Simulation summary

Within OFR2, the (0001) surface of Mg3YSc3 (P63/m) (13.1 Å film) is found to have a DOS near EF (about ±0.2 eV) of 1.710 states/eV per atom.

The (10-10) face of titanium indium nitride (Ti6In2N) (P-3m1, No. 164) (15.3 Å thick) was studied in HSE12s, where its work function φ equals 4.20 eV.

The point defect Vac_Zn^0 in zinc oxide (ZnO) (Pbca, No. 61) (cell size N_atoms = 32) was studied in rVV10 (remark: doubtful: the moment doesn't fit the electron count, so bands are partly filled on this k-mesh), where its cell spin magnetic moment equals 1.84 μ_B and its largest on-site spin moment equals 0.216 μ_B.

intermetallic Co4PdNi (P-6m2, No. 187) was studied in PBEsol, where its DOS near EF (about ±0.2 eV) equals 0.796 states/eV per atom, its spin polarization near the Fermi level equals -59.04 %, its G_VRH equals 108.6 GPa, its E_VRH equals 281.5 GPa, its stiffness matrix element C11 equals 397.6 GPa and its stiffness matrix element C12 equals 162.8 GPa.